First-principles data

When MoNbSe<sub>4</sub> [Cm, No. 8] is calculated with PBE+D3(BJ), the density of states within about 0.2 eV of the Fermi energy is 0.551 states/eV per atom. We ran B3LYP on a neutral Pd monovacancy in PdKCsBr<sub>4</sub> [Pmmm, No. 47] (28-site supercell) (remark: doubtful) and found that its computed largest spacing between adjacent energy levels near the Fermi level is 2.170 eV. When NiCoO2 [R-3m] is calculated with PBEsol, the density of states within about 0.4 eV of the Fermi energy is 0.647 states/eV per atom. When a neutral Kr interstitial in LaCeCl6 [P-6] (24-atom cell, from the pure elements) is calculated with PET-OMat-S (machine-learned potential), the formation enthalpy is 1.45 eV.